Computed values

| Formula | Symmetry | Theory | Remark | net magnetic moment μ [μB per atom] |
|---|---|---|---|---|
| SnNa₆Sb | P3m1, #156 | r²SCAN | the magnetic order is undecided | 0.02 |
| Na₃HTe | P6₃/mmc, #194 | r²SCAN+rVV10 | - | 0.00 |
| CuNd₂RbS₄ | Cmcm, #63 | r²SCAN | 4f moments left out | 0.00 |
| SrLaTc4Si4 | P4/mmm | r²SCAN | the magnetic order is undecided | 0.00 |
| LuAgS₂ | R3̄m, #166 | r²SCAN+rVV10 | - | 0.00 |
| Li2Si7O15 | Aem2 | r²SCAN+rVV10 | - | 0.00 |
| Sr5Mg6Hg4P10 | C2/m | r²SCAN | - | 0.00 |
| PbNi₃KS₂ | R3̄m, #166 | r²SCAN | the magnetic order is undecided | 0.14 |
| Y2(CN2)3 | C2/m | rev-vdW-DF2 | - | 0.00 |
| TlRbCs₂F₆ | Fm3̄m, #225 | r²SCAN | - | 0.00 |
| KBCN | Cc, #9 | r²SCAN | - | 0.00 |
| Tc₂Zr₃Ge₃ | Cmcm, #63 | r²SCAN | - | 0.00 |
| RuWTa₂ | P4/mmm, #123 | r²SCAN | - | 0.00 |
| Na₄SbP₃O₁₂ | R32, #155 | r²SCAN+rVV10 | - | 0.00 |
| cubic HfH₂ | - | r²SCAN | - | 0.00 |
| wurtzite BeS | P6₃mc, #186 | HSE06 | - | 0.00 |
| PtLi₅ | P6/mmm, #191 | r²SCAN | - | 0.00 |
| BiLiTe₂ | I4₁/amd, #141 | rev-vdW-DF2 | - | 0.00 |
| InTlPd₃Se₂ | R3̄m, #166 | PBE | - | 0.00 |
| PtLu₂ | I4/mmm, #139 | r²SCAN | - | 0.00 |
| Rb₆O₂Te | P3̄1m, #162 | r²SCAN+rVV10 | - | 0.00 |
| RhNi₂TlS₄ | Fmm2, #42 | PBEsol | the magnetic order is undecided | 0.00 |
| Mg2Ir5GaB2 | P4/mbm | r²SCAN | - | 0.00 |
| Pt₂CaSi₂ | I4/mmm, #139 | r²SCAN | - | 0.00 |
| Mg₂LiNaH₆ | R3, #146 | PBEsol | - | 0.00 |
| Al₂N₃H₃ | Imm2, #44 | HSE06 | - | 0.00 |
| Ti₃O | R3̄, #148 | r²SCAN | - | 0.00 |
| NiLuP | P6̄m2, #187 | r²SCAN | - | 0.00 |
| FeOCl-type TiNBr | - | rev-vdW-DF2 | - | 0.00 |
| NaBeF3 | C2221 | r²SCAN+rVV10 | - | 0.00 |
| Lu3Al2 | P4/mbm | r²SCAN+rVV10 | - | 0.00 |
| CuDyTl₂Te₃ | R3m, #160 | r²SCAN | 4f moments left out | 0.00 |